First-principles data

CsAlO2 [Fd-3m] by HSE06@PBE => calculated largest energy gap near the Fermi level 6.455 eV, calculated highest occupied to lowest unoccupied eigenvalue gap 6.455 eV
Fe2Se3O9 [P63/m], neutral Fe vacancy, 28-atom cell by DFT (PBEsol) (remark: not the ground state) => calculated largest energy gap near the Fermi level 0.474 eV, calculated highest occupied to lowest unoccupied eigenvalue gap 0.000 eV